Q: What does DD-r2SCANH with spin-orbit coupling give for KVMoO6 in No. 8?
A: The DD-r2SCANH minimum direct gap minus fundamental gap is 0.25 eV.

Task: estimate the DD-r2SCANH with spin-orbit coupling result for CdZnInSbTe2 in No. 9.
Answer: DD-r2SCANH minimum direct gap minus fundamental gap 0.00 eV

Q: What does DD-r2SCANH with spin-orbit coupling give for HgGeF6 in No. 2?
A: The DD-r2SCANH minimum direct gap minus fundamental gap is 0.00 eV.

Task: estimate the DD-r2SCANH with spin-orbit coupling result for CdGa2SiP4 in No. 121.
Answer: DD-r2SCANH minimum direct gap minus fundamental gap 0.03 eV

Q: What does DD-r2SCANH with spin-orbit coupling give for RbLi2I3 in No. 44?
A: The DD-r2SCANH minimum direct gap minus fundamental gap is 0.00 eV.

Q: What does DD-r2SCANH with spin-orbit coupling give for MgCdZn2Te4 in No. 121?
A: The DD-r2SCANH minimum direct gap minus fundamental gap is 0.00 eV.

Q: What does DD-r2SCANH with spin-orbit coupling give for potassium metagallate in No. 33?
A: The DD-r2SCANH minimum direct gap minus fundamental gap is 0.00 eV.